Pd2Au2AgCu2(001) (C2/m), 11.8 Å film; optB88-vdW; electronic density of states near the Fermi level (within about 0.2 eV): 0.317 states/eV per atom
Fe2CoNi4(110) (I4/mmm), 7.0 Å film; r²SCAN; electronic density of states near the Fermi level (within about 0.2 eV): 0.921 states/eV per atom; degree of spin polarisation around E_F: -66.37 %; largest local magnetic moment (spin contribution): 3.245 Bohr magnetons
Ta2SnSe4 (Imm2); HISS; electronic density of states near the Fermi level (within about 0.2 eV): 0.295 states/eV per atom
CaMg3Zn (P21/m), (010) surface, 8.5 Å film; r2SCAN+D3(BJ) (remark: doubtful); electronic density of states near the Fermi level (within about 0.2 eV): 0.454 states/eV per atom